Simulation summary

Crystal & Symmetry & Theory & Volume [Å³/atom] \\
\hline
Mg2 Rh2 Y1 & P4/mbm & r2SCAN & 18 \\